Ni<sub>2</sub>Fe<sub>3</sub>Mn<sub>3</sub>Zr<sub>4</sub> in #38 was studied in r²SCAN, where its volume equals 15.3 Å3/atom. Within r2SCAN+rVV10, Ta<sub>3</sub>InCdHgTl<sub>2</sub>O<sub>14</sub> in #15 is found to have a volume of 12.9 Å3/atom.